* pyrochlore lutetium hafnate, (331) surface: r²SCAN E_surf 1.18 J/m²
* Ag16Cd8ZrSi7S32 (space group Cm), (100) surface: r²SCAN E_surf 0.22 J/m²
* NiRh3Cd2 (space group R-3m), (10-17) surface, no spin: r²SCAN E_surf 1.69 J/m²
* cubic ordered In0.25Al0.75As (space group No. 215), (210) surface: r²SCAN E_surf 0.98 J/m²
* orthorhombic Co3Al2B2 (space group No. 65), (111) surface, no spin: r²SCAN E_surf 1.86 J/m²
* RbBS2 (space group R-3c), (01-12) surface: r²SCAN E_surf 0.19 J/m²
* Sr2InTaO6 (space group I4/m), (001) surface: r²SCAN E_surf 1.28 J/m²
* monoclinic Sc3AsTe3 (space group No. 11), (001) surface: r²SCAN E_surf 0.25 J/m²
* melilite-type Na2ZnV2O7, (101) surface: r²SCAN E_surf 0.42 J/m²
* orthorhombic Hf2ZrAs (space group No. 63), (021) surface: r²SCAN E_surf 1.93 J/m²
* ScZr2Sb (space group P42/mmc), (211) surface: r²SCAN E_surf 1.25 J/m²
* PdAu6 (space group R-3m), (20-25) surface: GGA-PBEsol E_surf 1.33 J/m²